Substitutional Nb on the vanadium site (site 3 of 3) in V₁₀Si₆C in P-31m, No. 162 (site fraction 1/20) was studied in HSE06, where its substitution energy equals -0.22 eV.
Within r²SCAN, Al substituting for Ge (next to 4 Co, 1 Pd and 4 Pt) in PdPtCo2Ge2 in P4mm (1 in 8) is found to have a density of states within about 0.4 eV of the Fermi level of 0.496 states/eV per atom, a spin polarisation near the Fermi level of -60.67 %, a net spin moment of the cell of 8.132 μB and a largest spin moment on one atom of 1.424 μB.
Within PBEsol, a neutral Ca interstitial in Ca2Ru2O7 in Imma (44-atom cell, from the pure elements) (remark: doubtful) is found to have a formation energy of -2.82 eV.
Within PBEsol, the neutral Sr self-interstitial in SrFeCr₂O₈ (strontium iron chromium oxide) in P-3m1, No. 164 (36-atom host supercell, chemical potentials taken from the elemental phases) is found to have a formation energy of -4.73 eV.
Substitutional Zr on the Ti site (site 2 of 2) in Ti₄SnPN₂ in P-6m2, No. 187 (site fraction 1/16) was studied in r²SCAN, where its substitution energy equals 0.12 eV.
Within DD-RSH-CAM, LiInSi₂O₆ in C2/c, No. 15 is found to have a computed widest gap near the Fermi level of 7.755 eV and a computed gap between filled and empty levels of 7.755 eV.
Within HSE06, substitutional Pt on the Ir site in Sr₅Ir₃O₁₂ (strontium iridium oxide) in P-62m, No. 189 (site fraction 1/6) is found to have a density of states within about 0.4 eV of the Fermi level of 0.216 states/eV per atom.
the LaSeCl(100) surface in Pnma, No. 62 (film thickness 15.0 Å) was studied in HISS, where its computed band gap equals 2.30 eV.